[HSE06@PBE] GaAl5N6 (Cm, no. 8): calculated largest eigenvalue gap in the neighborhood of the Fermi level = 5.270 eV, calculated energy gap between occupied and unoccupied states = 5.270 eV
[SevenNet-l3i5 (machine-learned potential)] EuCo2Al9 (P6/mmm, no. 191), neutral interstitial aluminum, 24-atom supercell, elemental reference states: ΔE_f = 1.51 eV
[PET-OMat-S (machine-learned potential)] ZrTiH2 (Pmmm), Mn substituting for Ti, 1 in 8: substitution energy = 1.03 eV
[DFT-PBEsol] VPtNi (Imm2), (100) surface, 5.3 Å film: electronic density of states near the Fermi level (within about 0.2 eV) = 1.604 states/eV per atom
[DFT-PBEsol] spinel ZnCo2S4, neutral interstitial fluorine atom, simulation box of 28 atoms: maximum atomic displacement in the host lattice = 0.708 Å
[DFT-PBEsol] Ni2InSb (Pmn21): electronic density of states near the Fermi level (within about 0.2 eV) = 0.388 states/eV per atom
[DFT-PBEsol] (0 1 0)-oriented löllingite-type ruthenium diarsenide surface, 6.2-Å-thick slab: ⟨d_NN⟩ = 2.378 Å, geometric slab thickness excluding atomic radii = 4.796 Å, minimum nearest-neighbour distance = 2.341 Å
[DFT-PBE] orthorhombic lithium indium diselenide: calculated minimum direct band gap = 1.638 eV [observed: band gap = 2.85 eV]